zinc-blende ZnS in F-43m, cubic, at 1.5 GPa by r²SCAN => harmonic mean of the directional hole effective masses 0.395 mₑ [experiment: ZnS (zincblende, F-43m) at ambient pressure: hole mass 0.59 m_e (300 K)]
Cr3Sn in Pm-3n by DFT-LDA => E_f 0.22 eV atom⁻¹